Q: What does optB88-vdW give for Bi substituting for Se (next to 3 Ta) in HfTaS2Se2 in Cm (1 in 12) (remark: doubtful: it includes the strain energy of another functional's geometry)?
A: The substitution energy is 2.2 eV.